According to PBEsol, hexagonal ZrSiC₂ (P6₃mc) (-1.2% biaxial strain in the (0001) plane) has an out-of-plane strain normal to (0001) of 0.637 %.
At the rev-vdW-DF2 level, GeBiSbTe4 (R3m) (-2% biaxial strain in the (0001) plane) shows an out-of-plane strain normal to (0001) of 2.275 %.